{"compound": "delafossite CuRhO2", "method": "vdW-DF-cx", "electron band mass [m0]": 0.53}